| crystal | symmetry | case | method | remark | ionization energy [eV] |
|---|---|---|---|---|---|
| Ca2TiO4 | Pnma | (010) surface, ending in half a plane of Ca over O, from the bulk band edges | HSE06 | - | 6.50 |
| In2TeSe | P-6m2 | (0001) face, Se termination above In, from the bulk band edges | HSE06 | - | 5.39 |
| NaMn2H2Si3BO11 | P-1 | (001) face, H (out of NaH) termination above O, B, O, HO, O, O, Na (out of NaH), Si, Si and O, from the bulk band edges | r²SCAN+U | - | 6.48 |
| HfTi2Pt4Sb4 | I-42m | (110) surface, ending in HfPt2Sb2 over Pt, from the bulk band edges | r²SCAN | - | 4.82 |
| thallium(I) arsenate (Tl3AsO4) | P63 | (13-40) face, a half layer of Tl2O2 termination above 2 Tl, AsO3, a half layer of Tl2O2 and 2 Tl, from the bulk band edges | r²SCAN | - | 5.54 |
| beta-bismuth tantalate | - | (01-1) face, O termination above O and TaO, from the bulk band edges | r²SCAN | - | 6.98 |
| tetragonal spinel magnesium manganite | - | (001) face, a half layer of Mg termination above Mn2O4, from the bulk band edges | r²SCAN+U | - | 5.56 |
| CuRuF7 | Imma | (101) face, F termination above Cu, from the bulk band edges | HSE06 | - | 10.79 |
| AgZnPS4 | Pna21 | (100) face, 2 S termination above Zn, from the bulk band edges | r²SCAN | - | 6.22 |
| MnSnVF6 | P-31c | (10-10) face, Mn (out of MnV) termination above a half layer of F, a half layer of F, V (out of MnV) and Sn2F4, from the bulk band edges | r²SCAN+U | - | 4.46 |
| Cu2ZrTe2S | C2/m | (20-1) surface, ending in TeS over Zr, from the bulk band edges | r²SCAN | - | 4.50 |
| Sr14Al8Ge3 | R-3 | (01-12) face, Al termination above Sr, from the bulk band edges | HSE06 | - | 2.72 |
| LuCu2O4 | C2/c | (111) surface, ending in Cu over O, from the bulk band edges | r²SCAN | - | 4.98 |
| AgAlTeSe | I212121 | (011) face, Se termination above Al, from the bulk band edges | HSE06 | - | 6.15 |
| BiTe2Br4 | P-1 | (010) face, Te termination above Br, from the bulk band edges | HSE06 | - | 6.57 |
| half-Heusler niobium iron antimonide | - | (111) face, Nb termination above Fe, from the bulk band edges | r²SCAN | - | 3.54 |
| InGa7N8 | Cm | (021) face, Ga4N3 termination above N, from the bulk band edges | r²SCAN | - | 6.00 |
| Ba2Cu2O3 | C2/m | (111) face, O termination above Cu, from the bulk band edges | r²SCAN | - | 3.76 |
| T-YTaO4 | I41/a | (112) surface, ending in O over 2 O, from the bulk band edges | r²SCAN | - | 7.85 |
| BaCu2SnSe4 | Ama2 | (100) surface, ending in half a plane of Ba over Se, from the bulk band edges | HSE06 | - | 4.25 |
| Cu2ScO4 | C2/c | (111) face, 2 O termination above ScO, from the bulk band edges | r²SCAN | - | 5.81 |
| gadolinium aluminate (GdAlO3) | Imma | (121) face, 2 O termination above O, from the bulk band edges | r²SCAN | - | 7.09 |
| Ba(O2)2 | P21/c | (010) surface, ending in O over O and Ba, from the bulk band edges | r²SCAN | - | 5.49 |
| DySBr | Pmmn | (001) face, Br termination above Dy, from the bulk band edges | HSE06 | 4f levels left out | 7.52 |